Calculated properties

The band of the rock of CH3 bonded to C (the highest in wavenumber of 5 such; 3 modes per cell) at the reacting site after the step O-H* + Hf(OiPr)4 → O-Hf(OiPr)3* + iPrOH on α-cristobalite SiO2(101) with 4.9 single silanols per nm² (1.6 nm² cell) was studied in r²SCAN+rVV10 (remark: such values missed their lab check in r2SCAN+rVV10; the product may have lower forms), where its intensity-weighted band center in the harmonic approximation equals 1184 cm⁻¹ and its harmonic frequency with H replaced by D equals 1010 cm⁻¹.